Simulation summary

Q: What does PBEsol give for the band of the antisymmetric Si-H stretch of SiH2 bonded to C and Si (one mode per cell) at the reacting site after the step SiH3CH3(g) → SiH2CH3* + H* (at an adatom and the nearest rest atom (bare Si and bare Si)) on clean Si(111)-2×2 with adatoms (lateral cell size 1.5 nm²) (remark: not checked against measurements; the product may have lower forms)?
A: The surface-normal component of the infrared intensity per cell is 0.2 km/mol.

Task: estimate the PBEsol result for the band of the antisymmetric C-H stretch of CH3 bonded to O (4 modes per cell) at the reacting site after the step O-H* + Si(nPr)(OMe)3 → O-Si(nPr)(OMe)2* + MeOH on amorphous SiO2 with a surface OH density of 4.1 nm⁻² (lateral cell size 1.5 nm²) (remark: not checked against measurements; one small patch, and a learned potential made the glass; the product may have lower forms; rough, from few k-points).
Answer: per-cell infrared absorption intensity summed over x and y in the surface plane 21 km/mol